Computed values

We ran rev-vdW-DF2 on HgO in P3_221, No. 154 (+0.75% (10-10) biaxial strain) and found that its strain energy Es is 0.202 meV atom⁻¹ and its average of the two in-plane principal stresses (tension taken as positive) is 0.450 GPa.